Calculated properties

Compound, Symmetry, System, Functional, Remark, Initial-state Ti 2p binding-energy shift from the perfect crystal (mean over 2 atoms 2.8 Å from the defect's centre) [eV], Initial-state Ti 2p binding-energy shift from the perfect crystal (mean over 8 atoms 3.5 Å from the defect's centre) [eV]
rutile titanium(IV) oxide, "P42/mnm, tetragonal", "V_Ti defect, charge state -4", r²SCAN, "such values missed their lab check, which had only other elements", -0.59, -0.31